Calculated properties

## SnGeSeTe (space group Pmc21), sheet, 1 layer
r2SCAN meta-GGA results
remark: doubtful
ionization potential (IP): 4.24 eV

## BaHCl (space group P4/nmm), (100) surface, 4.3 Å film
DFT (PBE) results
remark: doubtful: it includes the strain energy of another functional's geometry
surface energy σ: 0.34 J/m^2

## half-Heusler TiPtGe (space group F-43m), Ir substituting for Pt, 1 in 8
DFT (PBE) results
length of lattice vector a: 5.985 angstrom
⟨d_NN⟩ (dopant site, 8-fold coordination): 2.565 angstrom
volumetric strain based on volume per atom: -0.087 %

## ilmenite CdSnO3 (space group R-3), (11-20) surface, 8.2 Å film
revPBE results
ionization potential (IP): 6.48 eV

## Fe2MgO3, thin (001)-oriented layer, thickness of about 13 Å, with substitution of the outermost Fe by Mn
PBE+D2 results
remark: doubtful
work function: 2.85 eV

## AlAsInP (space group I212121)
r2SCAN meta-GGA results
hole effective mass (harmonic mean over directions): 0.410 m₀

## AlBN2, thin (11-20)-oriented layer, thickness of about 7 Å, with substitution of the outermost N by As
PBE+D3(BJ) results
electron affinity (EA): 3.80 eV

## CuIr (space group P4/mmm)
DFT-LDA results
DOS within ~0.4 eV of E_F: 1.290 states/eV per atom
mixing energy relative to Ir and Cu in the Fm-3m structure: 282.1 meV atom⁻¹

## Al5As4Ga3Sb4 (space group P3m1), Be_{Al} (site 4 of 5), doped with 20% beryllium
PBE0 results
calculated HOMO-LUMO gap: 0.000 eV

## TiNbCN (space group C2/m), (010) surface, 6.1 Å film
r2SCAN meta-GGA results
surface energy σ: 3.06 J/m^2

## Br2ClCsGe (010) surface (space group Cm), 4.0 Å thick layer
HSE06@PBE results
calculated E_g: 4.34 eV

## α-Bi
WC results
remark: doubtful: the k-mesh, or the interpolation on it, may be too coarse
DOS within ~0.2 eV of E_F: 0.063 states/eV per atom

## Ag3Mg, thin (100)-oriented layer, thickness of about 8 Å, with substitution of the outermost Mg by Cd
revPBE results
remark: doubtful
DOS within ~0.2 eV of E_F: 0.320 states/eV per atom

## Heusler Co2MnGa (space group Fm-3m)
DFT (PBE) results
Fermi velocity averaged over the Fermi surface: 1.903 10⁵ m/s
maximum site-projected spin moment: 2.694 μB
experimental value: ordered moment = 3 μB (L21, for Mn)

## CuO (101) surface (space group P42/mmc), 7.5 Å thick layer
DFT-LDA results
average nearest-neighbour interatomic distance: 1.836 angstrom
slab thickness d between the centres of the outermost atoms: 5.944 angstrom
separation of the closest pair of atoms: 1.799 angstrom

## SrMg2 (space group P63/mmc)
DFT (PBE) results
DOS within ~0.4 eV of E_F: 0.690 states/eV per atom

## Ag2AlCu2 (11-20) surface (space group R3m), 5.6 Å thick layer
DFT (PBE) results
work function: 4.14 eV

## AgAl3Na2O6 (space group C2/m)
r²SCAN+D4 results
average volume per atom: 9.8 Å³/atom

## tetragonal OSn, 2D form, layer count 3
r²SCAN+rVV10 results
average nearest-neighbour interatomic distance: 2.221 angstrom
thickness between the outermost atoms: 11.96 angstrom
average layer spacing d_avg: 4.812 angstrom

## BiSbTe3 (space group R3m), 2D form, layer count 3
PET-MAD-S 1.6+D3(BJ) (machine-learned potential) results
cleavage energy E_cl: 0.35 J/m^2

## C2Mo3N2Ti (space group P3m1)
DFT (PBEsol) results
magnetic moment per atom: 0.06 μB/atom

## MoS3SeW (space group P3m1), Nb_{W} (site 1 of 2), doped with 25% niobium
DFT (PBE) results
remark: doubtful: the moment doesn't fit the electron count, so bands are partly filled on this k-mesh
calculated HOMO-LUMO gap: 0.000 eV

## chalcopyrite Sb2SnZn, Sn_{Zn} (q = 0), 32 atoms per supercell
DFT (PBE) results
calculated HOMO-LUMO gap: 0.000 eV

## Ga2In2PSb3 (space group C2)
DFT (PBE) results
average volume per atom: 30.4 Å³/atom